Formula	Space group	Case	Functional	Remark	Result
La2CF2	P-3m1, no. 164	-	PBEsol	without LO-TO splitting	top zone-centre optical mode 465 cm^-1
HfPtS2Se2	C2/m	-	r2SCAN+rVV10	-	m_e* 0.28 m_0
ordered Sc0.5In0.25Ga0.25N	Cmmm, no. 65	-	PBEsol	-	θ_D^el 672.1 K
Ir2CoNi	C2/m, no. 12	-	PBEsol	-	compression modulus 296 GPa
InGa2Sb3	I-4m2, no. 119	at 3 GPa	PBEsol	without LO-TO splitting	top zone-centre optical mode 225 cm^-1
BaBi2O4	C2/m	-	r2SCAN+D3(BJ)-ATM	-	calculated E_g (direct) 3.134 eV
ordered Sc0.75Al0.25N	Pm-3m, no. 221	(001) biaxial strain, ε = +1.5%	HSE06	-	ρ 4.129 g/cm³; mean nearest-neighbor separation 2.186 Å; shortest N–neighbor distance in the first coordination shell 2.186 Å; first-shell N bond distance (max.) 2.238 Å; lattice strain perpendicular to the (001) planes -0.876 %
IrRhAgGa	F-43m	-	r²SCAN	-	lowest optical phonon frequency at Γ (imaginary shown as negative) 129.1 cm^-1
TiCoAl5	P4/mmm, no. 123	-	PBEsol	-	elastic stiffness c33 239.4 GPa; elastic stiffness c44 74.95 GPa; Poisson's ratio (Hill) 0.229; polycrystalline longitudinal sound velocity 7.701 km/s; transverse sound velocity v_t of the polycrystalline aggregate 4.566 km/s; θ_D^el 610.6 K
Sr2NbO4	I4/mmm, no. 139	-	HSE06	-	electronic density of states near the Fermi level (within about 0.2 eV) 0.285 states/eV per atom
ScCuSe2	P-421m, no. 113	-	r²SCAN	-	lowest optical phonon frequency at Γ (imaginary shown as negative) 74.11 cm^-1
ordered Mg0.75Zn0.25O	C2/m, no. 12	(010) biaxial strain, ε = -0.8%	HSE06+BSE	-	n_BSE(589 nm) 1.900